DFT results

Calculations on a neutral Ni antisite on the Ga site in CaNi$_{2}$Ga [P6$_{3}$/mmc] (32-site supercell) with DFT (r2SCAN) yield a density of states within about 0.4 eV of the Fermi energy of 0.643 states/eV per atom.

Calculations on As substituting for S (next to 4 Zn) in MgZn2S3 [P31m] (1 in 18) with DFT (r2SCAN) yield a substitution energy E$_{sub}$ of 2.75 eV.

Calculations on the (11-20) MnCuGa surface [P-6m2] (10.2-Å-thick slab) with DFT (r2SCAN) yield a net magnetic moment μ of 1.23 μB/atom.

Calculations on an As-for-Te substitution (site 1 of 2) in Al$_{2}$Te$_{2}$BrI [Cm] (1/12 substitution) with r2SCAN+D3(BJ) yield a cell parameter a of 15.41 Å, a unit cell dimension b of 4.094 Å, a c-axis length of 7.314 Å, a mean dopant–neighbour distance over the 3 closest atoms of 2.439 Å and a relative change in volume per atom of -1.996 %.

Calculations on the (311) surface of CaF2 [Fm-3m] (21.2 Å film) with HISS yield a conduction band minimum below the vacuum level of 1.10 eV.

With PBEsol+SOC, we obtain for an atomically thin sheet of Mn$_{2}$SnS$_{6}$ [C2/m] (1 layer thick) a largest on-site spin moment of 2.947 Bohr magnetons and a largest absolute orbital contribution to an atom's magnetic moment of 0.002 Bohr magnetons.

With MACE-MPA-0+D3(BJ) (machine-learned potential), we obtain for WMoSe$_{2}$Te$_{2}$ [Cm] a G$_{Hill}$ of 23.41 GPa, a polycrystalline Young's modulus (Hill) of 60.66 GPa and a polycrystalline Poisson's ratio ν (Hill average) of 0.296.

Calculations on TaNbS$_{4}$ [Pm] with HSE06+D3(BJ) yield a calculated band gap of 0.00 eV.